Simulation summary

compound, space group, system, theory, remark, result
Ru6NiCu2Al5, "P4mm, No. 99", -, rev-vdW-DF2, -, density of states within about 0.4 eV of the Fermi level 0.923 states/eV per atom
Nb5Ge, "Cmmm, No. 65", -, GGA-PBEsol, -, density of states within about 0.2 eV of the Fermi level 0.839 states/eV per atom; shear modulus (Hill average) 35.77 GPa; Young's modulus (Hill average) 100.8 GPa; Poisson's ratio (Hill average) 0.408; longitudinal speed of sound in a polycrystal 5.141 km/s; transverse speed of sound in a polycrystal 2.023 km/s
CdCN2 (cadmium cyanamide), "R-3m, No. 166", "Ge substituting for C, 1 out of 16", PBEsol+D3(BJ), doubtful: it includes the strain energy of another functional's geometry, substitution energy 3.14 eV
Mg8Au3Bi2, "Cmmm, No. 65", "(010) slab, d_slab = 14.6 Å", HSE12s, -, theoretical band gap 0.00 eV